[HSE06@PBE] ordered Sn₀.₂₅Ge₀.₇₅O₂ (Cmmm, #65), +1.2% [010] uniaxial strain: calculated E_g (direct) = 2.918 eV